Computed values

Formula	System	Functional	Remark	Core-level W 4f7/2 binding energy (from the Fermi level, calibrated to one measured line) [eV]	Core-level W 4f7/2 binding-energy shift (relative to the substrate's own line) [eV]
adsorbate-free W (110) facet	surface W atom (bonded to 10 W, and to N of the adsorbate; 0.1 Å above the adsorbate-free surface's top heavy atom; one of 4 alike) beside the adsorbed product of the step Ti(NMe2)4 → Ti(NMe2)3* + NMe2*, coverage 0.88 per nm²	RPBE ΔSCF on r²SCAN+rVV10 geometries	its lab check passed, but had no case like this; the product may have lower forms	31.26	-0.13